We ran r2SCAN+rVV10 on a single Cu adatom at a B step (with a triangular microfacet), with Co in every second site of its edge, of Cu(111) (remark: the added element's arrangement is assumed) and found that its step-foot site energy referenced to the terrace is -0.734 eV. When a single Rh adatom at an A-type step on Rh(111) with 50% Ge in the edge row, at every other site is calculated with r2SCAN+rVV10 (remark: the adatom is metastable, as it's lower once it enters or rearranges the surface; the slab's magnetism may be an artefact; the added element's arrangement is assumed), the step-foot site energy referenced to the terrace is -1.248 eV. When a single Ir adatom at a B step (with a triangular microfacet), with W in every second site of its edge, of Ir(111) is calculated with RPBE (remark: the added element's arrangement is assumed), the step-foot site energy referenced to the terrace is -1.081 eV. When a lone tungsten adatom at a close-packed W(110) step is calculated with RPBE, the step-foot site energy referenced to the terrace is -0.431 eV. We ran r2SCAN+rVV10 on a single adatom of Ni at a step of type A (square microfacet) on Ru(0001) (remark: the slab's magnetism may be an artefact) and found that its step-foot site energy referenced to the terrace is -0.952 eV. When one Mo adatom at the triangular-microfaceted B step of the Pt(111) surface is calculated with RPBE (remark: the adatom is metastable, as it's lower once it enters or rearranges the surface), the step-foot site energy referenced to the terrace is -0.877 eV. We ran RPBE on a single Ru adatom at an A step (with a square microfacet) of fcc Co(111) and found that its step-foot site energy referenced to the terrace is -0.747 eV. When a single Re adatom at an A step (with a square microfacet) of Re(0001) is calculated with RPBE, the step-foot site energy referenced to the terrace is -1.008 eV.